[GLLB-SC] ordered Ga0.75Al0.25P0.5As0.5 in Pm, (001) plane strained biaxially by -0.8%: theoretical energy gap = 1.90 eV